Formula & Space group & Case & Functional & Remark & Result \\
\hline
monoclinic Ca$_{2}$Pb$_{2}$YInTe$_{6}$ & C2/m, no. 12 & H interstitial ($\mathrm{H_{i}}$) & r2SCAN, against HSE06's band edges & - & donor CTL below the CB minimum 1.24 eV; acceptor ionisation energy (E$_{A}$ − E$_{V}$) 0.04 eV; depth of the deepest CTL from the closest band edge 0.04 eV; E$_{f}$(H_i⁺) at the VBM referenced to H$_{2}$(g) 1.71 eV \\
α-Zn$_{2}$SiO$_{4}$ & - & - & r²SCAN & - & shear modulus G 36 GPa; Young's modulus 99 GPa \\
Ba1 Ru1 S3 Th3 & P4/mmm & - & r2SCAN+rVV10 & - & specific surface energy of the easiest face in its most favourable termination 0.48 J/m2 \\
YRh3 & R-3m & (0001) surface & r²SCAN & - & E$_{surf}$ 1.94 J/m2 \\
tetragonal Sr$_{3}$GeO$_{5}$ & P4/ncc, no. 130 & - & HSE06 & - & computed E$_{g}$ (direct) 4.66 eV \\
W3B2C2 & P63/mmc & - & r²SCAN & - & shear modulus G 291 GPa; Young's modulus 693 GPa \\
orthorhombic Fe(NO$_{3}$)F & Pna2$_{1}$, no. 33 & - & r2SCAN+U+rVV10 & - & formation energy from the elements -1.04 eV atom⁻¹ \\
trigonal OsC$_{3}$O$_{3}$ClF & P3$_{1}$, no. 144 & - & PBE0 & - & computed E$_{g}$ 5.37 eV \\
orthorhombic Bi$_{2}$Mg$_{5}$NiO$_{9}$ & Aem2, no. 39 & - & PBE0 & - & atomic volume 11.6 Å^3/atom \\
orthorhombic Ni$_{3}$O$_{4}$ & Cmmm, no. 65 & - & r²SCAN & - & formation energy from the elements -1.12 eV atom⁻¹ \\
trigonal LiHf$_{2}$ZrSe$_{6}$ (0001) & P-31m, no. 162 & - & r²SCAN & - & vacuum work function 3.57 eV \\
orthorhombic SiC$_{2}$H$_{3}$F$_{3}$ (010) & Pma2, no. 28 & - & r2SCAN+rVV10 & - & ionization potential 8.48 eV \\
monoclinic La$_{2}$Sc$_{3}$O$_{7}$ (20-3) & C2/m, no. 12 & - & r²SCAN & - & vacuum work function 3.06 eV \\
tetragonal CsPt$_{4}$Ge$_{3}$ & P4/mmm, no. 123 & - & r2SCAN+rVV10 & - & formation energy from the elements -0.44 eV atom⁻¹ \\
monoclinic Mg$_{4}$Mo$_{2}$O$_{9}$ & C2/c, no. 15 & - & r2SCAN+U & - & computed E$_{g}$ (direct) 1.51 eV \\
orthorhombic Hf$_{8}$HgZn$_{2}$C$_{6}$Bi & Pmm2, no. 25 & - & r²SCAN & - & computed E$_{g}$ 0.00 eV \\
monoclinic CoAlO$_{3}$ (10-1) & C2/m, no. 12 & spin-unpolarized & r²SCAN & - & E$_{surf}$ 1.87 J/m2 \\
orthorhombic Ta$_{4}$O$_{5}$ & Cmmm, no. 65 & - & r²SCAN & - & weighted surface energy γ̄ (Wulff shape) 1.30 J/m2; surface area fraction of the dominant form on the equilibrium crystal shape 52 %; Wulff shape flatness 2.09; degree of elongation of the equilibrium particle shape 1.23; equilibrium morphology sphericity 0.80; ΔE$_{f}$ (5 nm particle) -2.232 eV atom⁻¹ \\
tetragonal Zn$_{3}$GaS$_{4}$Cl & P-4, no. 81 & - & HSE06 & - & computed E$_{g}$ 3.15 eV \\
rhombohedral Lu$_{7}$ScHf$_{6}$N$_{14}$ & R-3, no. 148 & neutral N vacancy ($\mathrm{V_{N}}$) & PBEsol & - & net magnetic moment of the vacancy supercell relative to the pristine supercell 0.00 μB \\
monoclinic Pt$_{10}$Au$_{3}$Zn$_{3}$ & C2/m, no. 12 & - & r²SCAN & - & density 18.54 g/cm3; energy relative to competing phases 32 meV atom⁻¹; cohesive energy of the solid 4.71 eV atom⁻¹; density of states at the Fermi energy 0.73 per eV per atom \\
orthorhombic TiTc$_{2}$N$_{4}$ & Pnnm, no. 58 & - & r²SCAN & the magnetic order is undecided & net magnetic moment μ 0.00 μ_B/atom \\
monoclinic TbScFe$_{2}$Si$_{4}$ (100) & P2$_{1}$/m, no. 11 & spin-unpolarized & r²SCAN & - & vacuum work function 3.43 eV \\
monoclinic Pd$_{2}$Cd$_{3}$ & P2/m, no. 10 & - & r2SCAN+rVV10 & - & net magnetic moment μ 0.00 μ_B/atom \\
rhombohedral VSb$_{2}$I$_{2}$ & R-3m, no. 166 & - & HSE06 & - & computed E$_{g}$ (direct) 0.77 eV \\
rhombohedral Ti$_{2}$TaC$_{2}$Sb$_{2}$ & R-3m, no. 166 & - & r²SCAN & - & bulk elastic modulus 57 GPa \\
trigonal CsHf$_{9}$In$_{2}$Bi$_{3}$ & P-3m1, no. 164 & - & r2SCAN+rVV10 & - & net magnetic moment μ 0.00 μ_B/atom \\
CdSn3O7 & P-1 & - & HSE06 & - & atomic volume 12.5 Å^3/atom \\
orthorhombic ordered Sn$_{0.5}$Ge$_{0.5}$Se$_{0.5}$S$_{0.5}$ & Pmc2$_{1}$, no. 26 & - & HSE06 & - & computed E$_{g}$ (direct) 1.49 eV; computed SOC-corrected band gap 1.23 eV \\
InGa2S4 & P1 & - & HSE06 & - & computed E$_{g}$ 2.98 eV \\
orthorhombic TlPO$_{2}$F$_{2}$ & Cmcm, no. 63 & - & r2SCAN+rVV10 & - & density 5.23 g/cm3; energy relative to competing phases 38 meV atom⁻¹; cohesive energy of the solid 4.53 eV atom⁻¹ \\
Sc4RhSn4 & C2/m & - & r²SCAN & - & formation energy from the elements -0.71 eV atom⁻¹ \\